Computed values

the aqueous cleavage of the B-N bond of B(OH)2-NHBH2 (a cluster model of boron nitride) by HF, 3 further explicit waters, etchant at 1 mol/L, associative path | ωB97M-V/SMD//B3LYP-D4 (remark: this method missed its lab check) | electronic energy of the reactant complex relative to the isolated reactants -24.3 kJ/mol | electronic energy ΔE of transition state 1 (hydrogen transfer and B–F bond formation) referenced to the free reactants 10.1 kJ/mol | ΔEel (separated reactants → INT1 adduct) -18.3 kJ/mol | Eel(TS2, H transfer) − Eel(separated reactants) 17.4 kJ/mol | electronic energy of the second intermediate (adduct) relative to the isolated reactants -10.1 kJ/mol | electronic energy of the boron–nitrogen bond cleavage transition state (TS3) referenced to the infinitely separated reactants -11.0 kJ/mol
monoclinic gallium sesquioxide, lanthanum incorporated on the gallium sublattice, oct. Ga site, uncharged, defect conc. 1E20/cm³, direction-averaged | PBEsol (partly with r2SCAN force constants) + T-matrix and Boltzmann transport (remark: the same calculation in r2SCAN missed its lab check) | lattice thermal conductivity at 300 K with defect scattering from the mass difference only 15.7 W/(m K) | lattice thermal conductivity at 300 K with defect scattering from force-constant changes only 12.5 W/(m K)
single molybdenum atom on the (0001) face of zinc | r2SCAN+rVV10 (remark: this method missed its lab check on metal adatoms; functionals disagree on its spin) | E_ads (vs. isolated atom, negative = bound) -1.998 eV
single ruthenium adatom on molybdenum (110) subjected to 3% in-plane biaxial compression | transition-state theory on RPBE with r2SCAN+rVV10's prefactor (remark: not checked against measurements) | Γ_hop per path in the easiest direction at 25 °C 1.8 s⁻¹ | Γ_hop per path in the easiest direction at 100 °C 490 s⁻¹ | Γ_hop per path in the easiest direction at 250 °C 290000 s⁻¹ | Γ_hop per path in the easiest direction at 400 °C 1e+07 s⁻¹
Si-terminated fluorite NiSi2(111) with one adsorbed Ta atom per cell, cut with its top layer 0.78 Å above the next (Ni) layer, 151 Å² surface cell | DFT (r2SCAN) (remark: not checked against measurements) | fraction of reflected electrons with conserved in-plane wavevector 0.77 | fraction of electrons undergoing interband reflection 0.31
gas-phase reaction HfCl3(NEt2) → HfCl3(NHEt) + C2H4 | transition-state theory on PBE0-D3(BJ) (remark: not checked against measurements) | log10 of the high-pressure-limit unimolecular rate constant k∞ in s⁻¹ at 200 °C -21.8 | log10 of the high-pressure-limit unimolecular rate constant k∞ in s⁻¹ at 300 °C -15.7 | log10 of the high-pressure-limit unimolecular rate constant k∞ in s⁻¹ at 400 °C -11.3
S⁻ production by DEA to gas-phase RuS3 with RuS2 as the neutral fragment | ωB97M-V//ωB97X-D3(BJ) (remark: not checked against measurements; unsure, as CCSD(T) disagrees; the double hybrid and the other functionals disagree; a ground state's spin is unsure) | thermochemical threshold at 0 K 1.53 eV
conversion of SiHN(C(CH3)(NCH(CH3)2))(CH(CH3)2) adsorbed on Cu(111) into surface-bound SiN(C(CH3)(NCH(CH3)2))(CH(CH3)2) and one hydrogen adatom | RPBE//rev-vdW-DF2 | activation barrier relative to the adsorbed reactant 0.31 eV
the reaction CHNH2* → NH2* + CH* on Al/Ir-terminated IrAl(110) | harmonic transition-state theory on rev-vdW-DF2 (remark: this method missed its lab check on barriers) | log10 k_fwd (s⁻¹) at 200 °C 2.0 | log10 k_fwd (s⁻¹) at 300 °C 3.9 | log10 k_fwd (s⁻¹) at 400 °C 5.3 | log10 of the reverse reaction rate per site in s⁻¹ at unit coverages and 300 °C 5.9
amorphous In-Ga-Zn-O (In:Ga:Zn = 1:3:6), In atom (neighbours O at 2.13, 2.13, 2.15, 2.16, 2.23 and 2.27 Å; nearest metal Zn at 3.07 Å; 3.29 Å from the defect) at an O vacancy holding one H (charge 0; as H on metal; the missing O was bonded to 1 Ga and 3 Zn; nearest metals Ga at 1.8 Å, Zn at 2.0 Å, Zn at 2.0 Å, Zn at 2.6 Å and In at 3.3 Å) | DFT (r2SCAN) (remark: not checked against measurements; a learned potential made the glass; this method's Ga and In couplings were 30 to 70% too small in two measured radicals; the isotropic part lacks core polarization; this form is never the stable one in HSE06) | ¹¹⁵In isotropic hyperfine coupling constant 50.0 MHz | ¹¹⁵In HFCC (smallest-magnitude principal component) 48.1 MHz | principal ¹¹⁵In hyperfine coupling constant of intermediate magnitude 48.2 MHz | ¹¹⁵In A-tensor principal value (largest by absolute value) 53.8 MHz
polar orthorhombic (Pca21) ZrO2 with Tm on 18.8% of the cation sites and compensating vacancies on 4.69% of the O sites, stress-free, one quasi-random Zr26Tm6O61 cell, single domain, axis 1 the long one and 3 along the polarization as counted from fluorite | DFT (r2SCAN) (remark: not checked against measurements; the polar phase is strongly distorted) | e31 0.35 C m⁻² | e32 -0.74 C m⁻² | e15 0.17 C m⁻² | e24 0.54 C m⁻²
isolated neutral Ni–Re atom pair, lowest-lying state found, rV(r)/(Z_1Z_2) in atomic units | scalar-relativistic r2SCAN (remark: not checked against measurements; lacks spin-orbit coupling, which matters here) | screening function χ at an internuclear separation of 1.6 Å 0.000218 | screening function χ at an internuclear separation of 1.8 Å -3.58e-05 | screening function χ at an internuclear separation of 2 Å -0.000140